Computed values

guanajuatite (Bi<sub>2</sub>Se<sub>3</sub>), biaxial ε<sub>∥</sub> = +0.75%, (001) plane | evGW0@r²SCAN | computed smallest valence-to-conduction band gap at the same k-point 1.429 eV [measured: unstrained Bi2Se3 (R-3m): band gap = 0.3 eV (298 K)]
InCd<sub>2</sub>SbO<sub>6</sub> (R3) | PBEsol | m<sub>e</sub>* 0.15 mₑ
Sc<sub>2</sub>SbTe (R-3m) | HSE06 (remark: doubtful: it includes the strain energy of another functional's geometry) | formation enthalpy -1.22 eV per atom
PdTi<sub>4</sub> (I4/mmm) | r2SCAN | density of electronic states g(E) within roughly 0.2 eV on either side of the Fermi level 1.275 states/eV per atom